Simulation summary

formula	symmetry	functional	remark	energy of formation [eV per atom]	experimental value
boron subphosphide	R-3m, rhombohedral	PBE	-	-0.30	formation enthalpy = -129.7 kJ/mol (298 K, from white phosphorus; uncertainty up to 25 kcal/mol; assumed Debye temperature used, vapour equilibrium)
Cs2BrI	P4/mmm, tetragonal	PBE	-	-1.73	-
Rb2Bi3	Fmmm, orthorhombic	PET-OMat-S (machine-learned potential)	-	-0.27	-
Mg3VO4	Pm-3m, cubic	revPBE	-	-2.29	-
In2Sc3N5	R-3m	PBEsol	-	-1.18	-
Ta2NbP3	Amm2, orthorhombic	PBEsol	-	-1.05	-
TlI-type tin(II) sulfide	-	PET-OMat-S (machine-learned potential)	doubtful: it includes the strain energy of another functional's geometry	-0.44	SnS (Pnma): formation enthalpy = -100 kJ/mol, or -0.5182 eV/atom (298 K)
LiTaS3	R3c, rhombohedral	PBEsol	doubtful: it includes the strain energy of another functional's geometry	-1.00	-